DFT results

Task: estimate the an index that was given by hand result for SrMgPF [P4/nmm, no. 129] (gap: HSE06, wavelength: 248, period: 100, width: 30, height: 150) (remark: with an index that was given by hand).
Answer: wire grid polarizer transmission (248 nm) 41 %, film refractive index at 248 nm 2.79 and film extinction coefficient at 248 nm 1.60

Q: What does Meep, on r²SCAN give for Zr10Al9C16 [P63/mmc]?
A: The wire grid polarizer transmission (248 nm) is 41 %.

Q: What does an index that was given by hand give for Bi2O2S [Pnnm, no. 58] (gap: HSE06, wavelength: 248, period: 100, width: 30, height: 150) (remark: with an index that was given by hand)?
A: The wire grid polarizer transmission (248 nm) is 41 %, the film refractive index at 248 nm is 2.78 and the film extinction coefficient at 248 nm is 1.60.